Simulation summary

crystal, system, functional, remark, net per-cycle Al growth at 100 °C [atoms/nm²], net per-cycle Cu growth at 100 °C [atoms/nm²], net per-cycle Al growth at 200 °C [atoms/nm²], net per-cycle Cu growth at 200 °C [atoms/nm²], net per-cycle Al growth at 300 °C [atoms/nm²], net per-cycle Cu growth at 300 °C [atoms/nm²]
"thermal ALD of CuAl2 on Al-terminated θ-CuAl2(001) from Cu(P(CH3)3)(acac), then Al(CH3CH(CH2)CH3)3", "doses: 10 Pa for 2 s then 100 Pa for 10 s, with 5 s purges, acac: acetylacetonate", a mean-field microkinetic model on RPBE//rev-vdW-DF2 (worse than guessing on published processes), "this model missed its lab check; the precursor already loosens a ligand as it lands; the model has no sink for the precursor's carbon, so any that stays limits growth; saturation is unsure, as dense layers rebuild the surface; no growth of CuAl2, with solid Al2O3 favoured; that may be false, as this functional puts deposition too far uphill", 0.00, 0.00, 0.00, 0.00, 0.00, 0.00